crystal & space group & case & method & remark & calculated band gap [eV] \\
\hline
CdPb$_2$SeTe$_2$ & P3m1, No. 156 & - & BLYP & - & 0.31 \\
Ag3CuAl2 & P4mm & (110) surface, 6.4 Å film & HSE06 & - & 0.00 \\
B$_4$InP$_3$Sb$_2$ & Cm, No. 8 & - & HSE06 & doubtful & 0.40 \\
intermetallic Mn$_4$CoPt$_3$ & Pmmm, No. 47 & - & PBEsol+DMFT & - & 0.00 \\
yttrium zirconium arsenide YZrAs & I4/mmm, No. 139 & (100) slab, 8.1-Å-thick slab & r2SCAN+D3(BJ) & - & 0.00 \\
monoclinic double perovskite NbO$_6$ScSr$_2$ (010) surface & - & 5.7-Å-thick slab & HSE06 & - & 4.51 \\
Zr2TiC2 & C2/m & (010) surface, 9.3 Å film & PBEsol & - & 0.00 \\
MgCdZnSe3 & P3m1 & (11-20) surface, 8.3 Å film & LDA & - & 1.75 \\